Calculated properties

With r2SCAN, we obtain for WHfO5 (Pmc21, No. 26) (lattice parameters set to TiWO5 values) a calculated direct band gap of 3.540 eV.